Simulation summary

[HSE06] Mg2CdCl6 (P-31m): computed band gap = 5.7 eV
[HSE06] Ca3La2Ge3O12 (Ia-3d): computed band gap = 4.8 eV